First-principles data

compound & space group & functional & result \\
\hline
BiSn$_{5}$Te$_{4}$ & I4/mmm & r2SCAN+rVV10 & mean Bader effective charge Q$_{B}$ of Bi -0.26 e; mean Bader effective charge Q$_{B}$ of Sn 0.59 e; mean Bader effective charge Q$_{B}$ of Te -0.67 e \\
Ti$_{10}$NiSnSb$_{4}$ & I422 & r2SCAN meta-GGA & mean Bader effective charge Q$_{B}$ of Ti 0.98 e; mean Bader effective charge Q$_{B}$ of Ni -1.52 e; mean Bader effective charge Q$_{B}$ of Sn -1.38 e; mean Bader effective charge Q$_{B}$ of Sb -1.73 e \\
Ca$_{2}$MgCu$_{3}$ & P6$_{3}$/mmc & r2SCAN meta-GGA & mean Bader effective charge Q$_{B}$ of Ca 1.27 e; mean Bader effective charge Q$_{B}$ of Mg 1.17 e; mean Bader effective charge Q$_{B}$ of Cu -1.24 e \\
Sc$_{6}$Ni$_{5}$Zn & Cmmm & r2SCAN meta-GGA & mean Bader effective charge Q$_{B}$ of Sc 1.48 e; mean Bader effective charge Q$_{B}$ of Ni -1.55 e; mean Bader effective charge Q$_{B}$ of Zn -1.15 e \\